We ran PBEsol on HSE06 geometries on the point defect Ni_B in boron nitride in F-43m, #216 (charge 0, spin 3/2, about Td symmetry, nucleus: Ni with 4 N at 1.79 Å, part of the defect and with the most spin) (remark: transition-metal guests' couplings missed their lab check; much of the isotropic part may be the PAW potential's error; the orbital term is left out, and may be large) and found that its ⁶¹Ni isotropic hyperfine coupling constant a_iso is 30.5 MHz.
When the point defect Ni_Sn in rutile stannic oxide in P4_2/mnm, #136 (charge +1, spin 1/2, about C2v symmetry, nucleus: Ni with 6 O at 1.85 to 1.93 Å, part of the defect, 1.93 Å from the atom with the most spin) is calculated with PBEsol on HSE06 geometries (remark: transition-metal guests' couplings missed their lab check), the ⁶¹Ni isotropic hyperfine coupling constant a_iso is 9.30 MHz and the axial nickel-61 hyperfine coupling constant b (convention A∥ = a + 2b) is 2.35 MHz.